First-principles data

Within DFT-r2SCAN, a neutral Al vacancy in InAlAs2 in P-4m2 is found to have a ΔM_tot per vacancy of 0.97 μB.

BaCaBe4N4 in P4/nbm was studied in DD-r²SCANH with spin-orbit coupling, where its excess of the smallest direct bandgap over the fundamental bandgap at the DD-r2SCANH level equals 0.04 eV.

Within DFT-r2SCAN, Pt2Ga2Al in P-3m1 is found to have a volume of 16 Å³/atom.

Within r²SCAN+rVV10, WMoO6 in P-1 is found to have a magnetic moment of 0.0 μ_B/atom.

Within r²SCAN+rVV10, Sr3Te2S in P-3m1 is found to have a shear elastic modulus of 26 GPa and an elastic modulus (E) of 65 GPa.

Within HSE06+D3, LiMgZnGaTe4 in I-4 is found to have a calculated smallest valence-to-conduction band separation at the same k-point of 2.55 eV, a calculated energy gap including spin-orbit interaction of 2.18 eV, a D_calc of 4.89 g/cm3 and an E_hull (compound itself excluded from the hull) of 26 meV per atom.

Interstitial H in WMo in Cmmm was studied in DFT-r2SCAN, where its E_bind (single H interstitial) equals -0.69 eV, its excess volume of the cell with one added H atom over the pristine cell equals 2.8 Å^3 and its total magnetic moment of the cell with one extra H atom relative to the pristine cell equals 0.00 μB.

CsKAgNbS4 in I-4 was studied in DFT-HSE06, where its calculated smallest valence-to-conduction band separation at the same k-point equals 2.10 eV.

Within DFT-HSE06, ZnAu2SiTe4 in P-4 (remark: with spin-orbit coupling) is found to have an E_hull (compound itself excluded from the hull) of 48 meV per atom.

A (10-14) slab of Pt2CuAg in R-3m was studied in r²SCAN+rVV10, where its workfunction equals 5.2 eV.

YScS3 in R3c was studied in DFT-r2SCAN, where its D_calc equals 3.31 g/cm3, its E_hull (compound itself excluded from the hull) equals 41 meV per atom and its crystal binding energy relative to isolated atoms equals 5.66 eV/atom. When YScS3 (orthorhombic, Pna21) is measured, the density is 3.63 g/cm³ (single crystal, X-ray density).

YPd2Ga in P6_3/mmc was studied in DFT-PBEsol, where its shear elastic modulus equals 40 GPa and its elastic modulus (E) equals 108 GPa.

Within DFT-r2SCAN, CsIr4Si4 in Cmmm is found to have a magnetic moment of 0.0 μ_B/atom.

LiCuSi2B12 in P-1 was studied in DFT-r2SCAN, where its magnetic moment equals 0.0 μ_B/atom.

Within DFT-r2SCAN, Zr10Ni4Pt6In6Sb3Te in P1 is found to have a formation enthalpy of -0.9 eV/atom.

A (01-15) slab of SrNdAlGeO6 in R3 was studied in DFT-r2SCAN, where its surface energy σ equals 1.3 J/m².